First-principles data

DFT-LDA gives MgTe in Fm-3m (remark: doubtful: it includes the strain energy of another functional's geometry) a total energy per atom referenced to the zinc-blende (B3) structure of -17.45 meV/atom. r2SCAN meta-GGA predicts that SiGe in P-3m1 has a total energy per atom referenced to the zinc-blende (B3) structure of 13.25 meV/atom. AM05 predicts that aluminum phosphide in P4$_{2}$/mnm, tetragonal (remark: doubtful: it includes the strain energy of another functional's geometry) has a total energy per atom referenced to the zinc-blende (B3) structure of 64.01 meV/atom. sX-LDA predicts that aluminum arsenide in P4$_{2}$/mnm, tetragonal (remark: doubtful: it includes the strain energy of another functional's geometry) has a total energy per atom referenced to the zinc-blende (B3) structure of 77.61 meV/atom. DFT-LDA predicts that wurtzite GaSb in P63mc has a total energy per atom referenced to the zinc-blende (B3) structure of 13.06 meV/atom. rSCAN gives wurtzite beryllium telluride a total energy per atom referenced to the zinc-blende (B3) structure of 6.74 meV/atom. RPA@r2SCAN predicts that wurtzite beryllium selenide has a total energy per atom referenced to the zinc-blende (B3) structure of 4.29 meV/atom. WC gives beryllium oxide in Fm-3m, cubic a total energy per atom referenced to the zinc-blende (B3) structure of 413.5 meV/atom. DFT (PBEsol) gives wurtzite boron phosphide a total energy per atom referenced to the zinc-blende (B3) structure of 9.45 meV/atom. PBEsol+D3 gives B1 magnesium selenide a total energy per atom referenced to the zinc-blende (B3) structure of -120.2 meV/atom. GFN1-xTB (tight binding) gives gallium phosphide in P-6m2, hexagonal a total energy per atom referenced to the zinc-blende (B3) structure of 498.9 meV/atom. DFT-LDA predicts that indium phosphide in P4$_{2}$/mnm, tetragonal has a total energy per atom referenced to the zinc-blende (B3) structure of 75.75 meV/atom. revPBE0 predicts that cinnabar (HgS) in P3221 (remark: doubtful: it includes the strain energy of another functional's geometry) has a total energy per atom referenced to the zinc-blende (B3) structure of 23.33 meV/atom. DFT-LDA gives ZnSe in P42/mnm a total energy per atom referenced to the zinc-blende (B3) structure of 60.51 meV/atom.